{"compound": "hydroxylated (-111) surface of monoclinic HfO2 with 2.3 terminal and 2.3 bridging OH groups per nm²", "system": "C atom (in C6H14O3V; bonded to H, O and 2 C; one of 2 alike) of the adsorbed product of the step O-H* + VO(OiPr)3 → O-VO(OiPr)2* + iPrOH, coverage 0.76 per nm²", "method": "HSE06 ΔSCF on r²SCAN+rVV10 geometries", "remark": "not checked against measurements; the product may have lower forms", "core-level C 1s binding-energy shift (relative to C bonded to H, O and 2 C in gaseous VO(OiPr)3) [eV]": -0.73}
{"compound": "bixbyite In2O3", "system": "nearest-neighbor N_{O}–Sn_{In} pair, in its lowest form at each charge", "method": "DFT-r2SCAN", "remark": "the supercell may bias an open shell's anisotropy; not checked against measurements", "minimum dE_f/dε over defect orientations for biaxial tensile strain in the (001) plane, q = +1, EF at the VBM [meV/%]": -24, "maximum dE_f/dε over defect orientations for biaxial tensile strain in the (001) plane, q = +1, EF at the VBM [meV/%]": 29, "dE_f/dε for uniaxial stress ∥ [110] (ε > 0 in tension, q = +1, EF = E_VBM, min. over orientations) [meV/%]": -11, "strain coefficient of the formation energy (tension positive) for uniaxial loading along [110] with free lateral relaxation, most positive over orientations, charge +1, Fermi level at EV [meV/%]": 16}
{"compound": "reaction Al(C2H5)2(Cp)* → Al(C2H5)(Cp)* + C2H5* on Al-terminated NiAl(100)", "method": "rev-vdW-DF2", "remark": "this method missed its lab check", "apparent activation barrier, referenced to the gas-phase reactant [eV]": -2.47}
{"compound": "adsorbed CH3 on the iridium (211) surface already bearing 1.6 methylcyclopentadienyl groups per square nanometer", "system": "1.82 nm² cell", "method": "RPBE//rev-vdW-DF2", "remark": "the same calculation in rev-vdW-DF2 missed its lab check on clean surfaces", "adsorption energy (negative values indicate binding) [eV]": -2.03}